First-principles data

ScMoO4F (space group C2/m), (001) surface, 14.8 Å film by HISS => computed bandgap 6.15 eV
VSnO2 (space group No. 166) by HSE06 hybrid DFT => electronic DOS in a window of about ±0.2 eV centered on the Fermi energy 0.095 states/eV per atom, DOS spin polarization near E_F 9.03 %, maximum spin magnetic moment on a single atom 1.690 μB
(100) MoPtNi2 surface (space group No. 139), t_film = 5.6 Å by HSE06 hybrid DFT (remark: doubtful: it includes the strain energy of another functional's geometry) => surface formation energy 2.63 J m⁻²
Nb3CN2 (space group R32), neutral N-on-C antisite, 48-atom cell, from the pure elements by GGA-PBEsol => formation energy -1.48 eV
C1b MnRhSb, Si_Sb defect, 1/8 substitution by GGA-PBEsol => energy of substitution 0.15 eV
Hf4ZrCu (space group No. 123), Ta_Zr defect, 1/4 substitution by r2SCAN meta-GGA => a 3.142 angstrom, c 12.34 angstrom, average distance from the dopant site to its 12 nearest neighbors 3.161 angstrom, relative change in volume per atom -1.192 %
(100) TaW6 surface (space group No. 139), t_film = 4.8 Å by r2SCAN meta-GGA => computed bandgap 0.00 eV
Sb2AsS2 (space group No. 12), Rh_Sb defect (3-fold site), 1/12 substitution by r2SCAN+D3(BJ) => computed largest energy gap near the Fermi level 0.540 eV, computed electronic gap between occupied and empty levels 0.540 eV
(100) LaAg2Al2 surface (space group No. 139), t_film = 4.5 Å by HSE12s => E_vac − E_F 3.79 eV
Cd8Se7Te (space group No. 6), neutral Se_Cd defect (site 5 of 6), supercell size: 32 atoms by HSE06 hybrid DFT => mean radial displacement of the defect's first coordination shell (positive outward) 0.070 angstrom, largest displacement of a host atom 0.135 angstrom
ScAgGa (space group P-6m2) by PET-OMAD-S (machine-learned potential) => incompressibility 90 GPa
Al2PSb (space group No. 160) by HSE06 hybrid DFT => mean atomic volume 24.7 Å^3/atom